Computed values

DFT-PBE run on EuBi2O4Cl in P4/mmm finished: K_0 = 62 GPa
r2SCAN+rVV10 run on Cr5 O12 in Fmm2 finished: K_0 = 41 GPa
DFT-r2SCAN run on Ag1 B2 O6 Ta1 in R-3 finished: K_0 = 90 GPa
DFT-r2SCAN run on In1 Mg1 Ni1 Pd1 in F-43m finished: K_0 = 122 GPa
DFT-r2SCAN run on EuGa2 in P63/mmc finished: K_0 = 53 GPa
DFT-PBE run on Li2(N3)Br in Ibam finished: K_0 = 23 GPa
DFT-r2SCAN run on Rh1 Ru2 V1 in Cmcm, nonmagnetic calculation finished: K_0 = 283 GPa
DFT-PBE run on Zr2O3 in P-4m2 finished: K_0 = 229 GPa